Simulation summary

r2SCAN+rVV10 predicts that NaIn₂I₃ (Immm) has a mean electron effective mass of 0.42 electron masses.

r2SCAN gives BaSrYNbO6 (P222) a mean electron effective mass of 0.88 electron masses.

r2SCAN+rVV10 predicts that BaSrMnTe₃ (Pnma) has a mean electron effective mass of 0.62 electron masses.

r2SCAN gives SrCu₂TiS₄ (I222) a mean electron effective mass of 1.50 electron masses.

r2SCAN predicts that Na₄Si₂S₅ (P1̄) has a mean electron effective mass of 0.76 electron masses.

r2SCAN+rVV10 gives K₃BS₃ (P2₁/c) a mean electron effective mass of 3.30 electron masses.

r2SCAN+rVV10 gives RbMg₄BiSb₂ (P4/mmm) a mean electron effective mass of 0.39 electron masses.

r2SCAN gives K₃AgPb₂O₆ (C2/m) a mean electron effective mass of 0.40 electron masses.